DFT results

When a Ca_Ga center in wurtzite gallium mononitride (space group P6_3mc) (charge +1, spin 1, about Cs symmetry, nucleus: Ga with 4 N at 1.93 to 1.95 Å, 4.68 Å from the atom with the most spin, mean of 2 alike) is calculated with DFT-HSE06 (remark: the isotropic part lacks core polarization), the smallest-magnitude principal value of the ⁶⁹Ga hyperfine tensor is -1.52 MHz, the ⁶⁹Ga principal hyperfine coupling constant (second largest in magnitude) is -5.99 MHz and the largest-magnitude principal value of the ⁶⁹Ga hyperfine tensor is -6.16 MHz.